DFT results

Within r2SCAN+rVV10, a surface Ga atom (bonded to 3 O, and to N of the adsorbate; 1.2 Å below the adsorbate-free surface's top heavy atom) beside intact adsorbed Ga(NMe2)3 on amorphous InGaZnO₄ with 6.9 OH groups/nm² (adsorbed at an areal density of 0.86/nm²) (remark: one small patch, and a learned potential made the glass; the surface is metastable, as it has a lower form; a bond of the surface opens) is found to have a distance from Ga to its nearest bonded O neighbour of 1.83 angstrom, a max. Ga-O bond distance of 1.87 angstrom and a surface–adsorbate Ga–N bond length of 1.99 angstrom.